Simulation summary

| compound | symmetry | case | method | remark | result |
|---|---|---|---|---|---|
| ordered Mg$_{0.25}$Zn$_{0.75}$Se | No. 215 | Pt in an interstitial position, ordered phase of the alloy | r2SCAN meta-GGA | - | Q$_{Bader}$(Pt), q = +1 -0.36 e; Q$_{Bader}$(Pt), q = 0 -0.54 e |
| ZrSiO4 | I41/amd | interstitial Pt | r2SCAN meta-GGA | - | Q$_{Bader}$(Pt), q = +4 1.49 e; Q$_{Bader}$(Pt), q = +3 1.13 e; Q$_{Bader}$(Pt), q = +2 0.73 e; Q$_{Bader}$(Pt), q = +1 0.26 e; Q$_{Bader}$(Pt), q = 0 -0.28 e; Q$_{Bader}$(Pt), q = -2 -1.00 e |
| bromellite (BeO) | - | Pt-for-Be substitution | r2SCAN meta-GGA | - | Q$_{Bader}$(Pt), q = +3 1.68 e; Q$_{Bader}$(Pt), q = +1 1.16 e; Q$_{Bader}$(Pt), q = -1 0.34 e; Q$_{Bader}$(Pt), q = -2 -0.33 e; Q$_{Bader}$(Pt), q = -4 -1.62 e |
| Pb2ZrTiO6 | R3m | Pt on Ti's site | r2SCAN meta-GGA | - | Q$_{Bader}$(Pt), q = 0 1.70 e; Q$_{Bader}$(Pt), q = -2 0.88 e |
| InN | - | Pt in an interstitial position | r2SCAN meta-GGA | - | Q$_{Bader}$(Pt), q = +2 0.15 e; Q$_{Bader}$(Pt), q = +1 -0.13 e |
| luzonite Ga$_{0.75}$Al$_{0.25}$As | No. 215 | Pt-for-Al substitution, ordered phase of the alloy | r2SCAN meta-GGA | this charge state isn't settled | Q$_{Bader}$(Pt), q = +1 -0.32 e; Q$_{Bader}$(Pt), q = 0 -0.34 e; Q$_{Bader}$(Pt), q = -1 -0.42 e |